Calculated properties

* aqueous conversion of [Hg(C2H3O2)(OH)(H2O)2] (distorted seesaw, singlet, ligand bound by 1 carboxyl O) to [Hg(C2H3O2)(OH)] (linear, singlet, ligand bound by 1 carboxyl O), balanced by liquid water; ligand, in any protonation state: acetate: ωB97M-V/SMD//B3LYP-D4 with no outer waters (remark: not checked against measurements) standard-state Gibbs free energy change (25 °C) -14.1 kJ mol⁻¹
* aqueous conversion of [TiF(OH)2(H2O)3] (octahedral, doublet) to [TiF(OH)2(H2O)2] (trigonal bipyramidal, doublet), water gained or lost referenced to the liquid: r2SCAN-D4/SMD//B3LYP-D4 with no outer waters (remark: not checked against measurements) standard-state Gibbs free energy change (25 °C) 2.2 kJ mol⁻¹
* aqueous conversion of [Hf(C3H6NO3)(OH)3(H2O)] (distorted octahedral, singlet, ligand bound by 1 alcohol O and 1 carboxyl O, protonated at amine N) to [Hf(C3H6NO3)(OH)3(H2O)] (octahedral, singlet, ligand bound by 1 amine N and 1 carboxyl O, protonated at alcohol O), ligand, in any protonation state: L-serinate: ωB97M-V/SMD//B3LYP-D4 with no outer waters (remark: not checked against measurements) standard-state Gibbs free energy change (25 °C) -17.1 kJ mol⁻¹
* aqueous conversion of [Ce(CO3)(H2O)7]⁺ (capped square antiprismatic, doublet, ligand bound by 2 O) to [Ce(HCO3)(OH)(H2O)5]⁺ (capped trigonal prismatic, doublet, ligand bound by 1 O, protonated at O), balanced by liquid water; ligand, in any protonation state: carbonate: ωB97M-V/SMD//B3LYP-D4 with no outer waters (remark: not checked against measurements) standard-state Gibbs free energy change (25 °C) 23.1 kJ mol⁻¹